First-principles data

BaCu4S3 in Pnma, (101) surface | DFT-r2SCAN | ionization energy: 4.29 eV
tetragonal perovskite PbVO$_{3}$, (110)-oriented surface | DFT-r2SCAN | ionization energy: 4.34 eV
KLiTe in P4/nmm, (001) surface | DFT-r2SCAN | ionization energy: 3.29 eV
wolframite-type nickel molybdate, (010)-oriented surface | r2SCAN+U | ionization energy: 6.82 eV
trigonal SrZn$_{2}$N$_{2}$ in P$\bar{3}$m1, (10$\bar{1}$1)-oriented surface | DFT-r2SCAN | ionization energy: 3.04 eV
stannite-type Cu$_{2}$ZnSiTe$_{4}$, (001)-oriented surface | r2SCAN+rVV10 | ionization energy: 4.68 eV
SrZnAsF in P4/nmm, (102) surface | DFT-r2SCAN | ionization energy: 3.56 eV
monoclinic SrAlSiN$_{3}$ in P2$_{1}$, (100)-oriented surface | DFT-r2SCAN | ionization energy: 3.60 eV
monoclinic Mg$_{2}$SnGeN$_{4}$ in Pc, (010)-oriented surface | DFT-r2SCAN | ionization energy: 5.15 eV
triclinic nickel hydrazinium sulfate (Ni(N$_{2}$H$_{5}$)$_{2}$(SO$_{4}$)$_{2}$) in P$\bar{1}$, (001)-oriented surface | r2SCAN+rVV10 | ionization energy: 5.79 eV
Li2SO4·H2O in P21, (001) surface | r2SCAN+rVV10 | ionization energy: 7.29 eV
tetragonal Li$_{2}$BaSiS$_{4}$ in I$\bar{4}$2m, (100)-oriented surface | DFT-r2SCAN | ionization energy: 6.28 eV